BEEF-vdW gives the (100) surface of Na4LiI5 in Immm, no. 71 (8.9 Å thick film) a calculated VBM–CBM gap of 3.09 eV.
DFT-PBEsol predicts that the (110) surface of Zr4CrZn3 in P4/mmm, no. 123 (6.9 Å thick film) has a calculated VBM–CBM gap of 0.00 eV.